* S on the Si site at the (103)[010] symmetric tilt grain boundary in C11b MoSi2, areal solute density 1/0.99 nm⁻²: r2SCAN (remark: not checked against measurements) segregation energy from a substitutional site in bulk MoSi2 (negative if bound) (most stable site) -0.42 eV